Calculated properties

Compound; Symmetry; System; Theory; Remark; Result
TiAlN2; I41/amd, tetragonal; Cu-on-N substitution, an ordered alloy; RPBE on r2SCAN geometries; not checked against measurements; heat of solution of copper (references: bulk Cu, N2) 7.25 eV
an extra Al atom in amorphous SiO2; -; charge 0, mean over cells' lowest sites; PBEsol on r2SCAN geometries; "not checked against measurements; a learned potential made the glass"; "solution energy relative to bulk Al 1.81 eV; formation energy with μ_Al set to the energy of an isolated Al atom -2.00 eV"
Cu; Fm-3m; Ag on Cu's site; PBEsol on r2SCAN geometries; not checked against measurements; solution energy of Ag relative to bulk Ag 0.47 eV
TaSi2; P6222, hexagonal; Au-on-Si substitution, rich limits set by the pure elements or spontaneous vacancies, ignoring other compounds; PBEsol on r2SCAN geometries; not checked against measurements; "solution energy of Au under Ta-rich conditions, relative to bulk Au 0.63 eV; solution energy of Au under Si-rich conditions, relative to bulk Au 1.50 eV"
single In impurity atom in glassy SiO2 with 1 OH group to 6 Si; -; charge +3, Fermi level at mid-gap, mean over cells' lowest sites; r2SCAN+rVV10 on r2SCAN geometries; "not checked against measurements; the glass is a bond-switching model; the glass settled further in some cells"; "solution energy relative to bulk In 5.54 eV; formation energy with μ_In set to the energy of an isolated In atom 2.89 eV"
RuAl; Pm-3m, cubic; Ni-on-Al substitution; RPBE on r2SCAN geometries; not checked against measurements; heat of solution of nickel (references: bulk Ni and bulk Al) 1.79 eV
CuAl2; I4/mcm, tetragonal; one P atom captured by the Cu monovacancy, P next to 2 Cu and 8 Al, including the vacancy's formation, P taken from PH3 with release of H2, removed Cu referred to the pure element; PBEsol on rescaled r2SCAN geometries; not checked against measurements; "energy of solution ΔE_sol (ZPE not included) 0.67 eV; E_sol incl. r2SCAN ZPE 0.47 eV"
Al3Sc; Pm-3m, cubic; Mg-on-Sc substitution, rich limits set by the pure elements or spontaneous vacancies, ignoring other compounds; RPBE on r2SCAN geometries; not checked against measurements; "solution energy of Mg under Al-rich conditions, relative to bulk Mg 0.33 eV; solution energy of Mg under Sc-rich conditions, relative to bulk Mg 2.08 eV"